First-principles data

At the DFT (r2SCAN) level, tetragonal CuGa₈Sc₂ (#123) shows a compression modulus of 85 GPa.